DFT results

compound & case & theory & remark & lower bound on log10 of the TiSi$_2$(001):SiO$_2$ uptake-rate ratio at 250 °C & lower bound on log10 of the TiSi$_2$(001):SiO$_2$ uptake-rate ratio at 350 °C & upper limit of log10 of the uptake rate on TiSi$_2$(001) over that on SiO$_2$ at 250 °C & upper limit of log10 of the uptake rate on TiSi$_2$(001) over that on SiO$_2$ at 350 °C \\
\hline
clean C54 TiSi$_2$(001) versus amorphous SiO$_2$ with 4.1 OH groups per nm² & initial uptake of tricarbonyl(trimethylenemethane)ruthenium after the inhibitor pyridine (100 Pa; a full layer wherever it stays), precursor pressure of 10 Pa & transition-state theory on r2SCAN+rVV10 (no better than guessing on published processes) & this method missed its lab check on sticking probabilities; first steps on ideal surfaces, not a film's selectivity; one patch of a glass that a learned potential made; the limits are for a further step that takes 1 s or no time; the reference surface relaxed to a lower form; the slab has a lower form; this approach missed its lab check on selectivity; uptake on TiSi2(001) is rough & -16.6 & -14.0 & -15.1 & -10.7 \\